crystal	symmetry	theory	remark	E_form [eV/atom]	observed
KLiTl2O2	Cm	PBEsol	-	-1.02	-
CrCu4In	F-43m	PET-OMat-S (machine-learned potential)	-	0.10	-
AgZnSO4F	C2/c	SevenNet-l3i5 (machine-learned potential)	-	-1.32	-
SnO2	Cc	LDA	-	-1.40	SnO2 (rutile, P42/mnm): formation enthalpy = -138.8 kcal/mol
InAl3B2Sb6	P3m1	r2SCAN+D4	-	0.15	-
WSi	P213	MACE-MPA-0 (machine-learned potential)	-	-0.20	-
ZnIn4As4Se	R3m	PET-MAD-S 1.6 (machine-learned potential)	-	-0.45	-
NbMoAgAl5	Pmm2	LDA	doubtful: it includes the strain energy of another functional's geometry	-0.28	-
ZrTiNb2Si2	P4mm	WC	doubtful: it includes the strain energy of another functional's geometry	-0.67	-
Ca2SiGeO6	Pmc21	MS0	doubtful: it includes the strain energy of another functional's geometry	-2.77	-
In5N3As2	R-3m	rMS-RPBEl	doubtful: it includes the strain energy of another functional's geometry	0.41	-
ZnPdP	F-43m	SCAN	-	-0.22	-
ZrV2B6	P6/mmm	PBEsol	-	-0.81	-
AgHg2GaTe4	I-42m	WC	-	-0.17	-
SiGe5N8	Cc	HSE06	-	-0.27	-
Y3ZnNiCuAl3	P-6	optB86b-vdW	-	-0.55	-